Task: estimate the the study of doping limits (r2SCAN+rVV10, against HSE06's band edges) result for the strontium phosphide Sr<sub>3</sub>P<sub>4</sub> [No. 43].
Answer: CBM energy minus n-type Fermi-level pinning energy -0.45 eV and E<sub>pin</sub>(p-type) − E<sub>VBM</sub> -0.31 eV

Task: estimate the the study of doping limits (r2SCAN+rVV10, against HSE06's band edges) result for Ba<sub>2</sub>F<sub>2</sub>O<sub>2</sub> [No. 12].
Answer: CBM energy minus n-type Fermi-level pinning energy 3.01 eV and E<sub>pin</sub>(p-type) − E<sub>VBM</sub> 0.64 eV

Q: What does the study of doping limits (r2SCAN, against HSE06's band edges) give for wurtzite-derived MoN<sub>4</sub>Zn<sub>3</sub>?
A: The CBM energy minus n-type Fermi-level pinning energy is 0.05 eV and the E<sub>pin</sub>(p-type) − E<sub>VBM</sub> is 0.99 eV.

Q: What does the study of doping limits (r2SCAN, against HSE06's band edges) give for the barium cadmium aluminum oxide BaCdAl<sub>4</sub>O<sub>8</sub> [No. 44]?
A: The CBM energy minus n-type Fermi-level pinning energy is 0.50 eV.

Task: estimate the the study of doping limits (r2SCAN, against HSE06's band edges) result for chalcopyrite copper indium telluride.
Answer: CBM energy minus n-type Fermi-level pinning energy 0.22 eV and E<sub>pin</sub>(p-type) − E<sub>VBM</sub> -0.31 eV

Q: What does the study of doping limits (r2SCAN+rVV10, against HSE06's band edges) give for ordered CdSe<sub>0.2</sub>S<sub>0.8</sub> [No. 119]?
A: The CBM energy minus n-type Fermi-level pinning energy is -0.80 eV and the E<sub>pin</sub>(p-type) − E<sub>VBM</sub> is -0.07 eV.

Q: What does the study of doping limits (r2SCAN, against HSE06's band edges) give for Bi<sub>2</sub>Mg<sub>6</sub>NP [No. 225]?
A: The CBM energy minus n-type Fermi-level pinning energy is -0.25 eV.

Task: estimate the the study of doping limits (r2SCAN, against HSE06's band edges) result for Ca(N3)2 [Fddd].
Answer: CBM energy minus n-type Fermi-level pinning energy -0.06 eV, E<sub>pin</sub>(p-type) − E<sub>VBM</sub> 2.87 eV and larger of the n-type and p-type doping limits 2.87 eV